Simulation summary

clean Ru(0001), surface Ru atom (bonded to 9 Ru, and to O of the adsorbate; 0.1 Å above the adsorbate-free surface's top heavy atom; one of 3 alike) beside intact adsorbed Hf(OEt)4, surface coverage 0.63 nm⁻²
functional: PBEsol ΔSCF on r2SCAN+rVV10 geometries
remark: its lab check passed, but had no case like this
Ru 3d5/2 core-level binding energy relative to EF (calibrated against one experimental peak): 279.89 eV
ΔEB(Ru 3d5/2) relative to the substrate line: -0.10 eV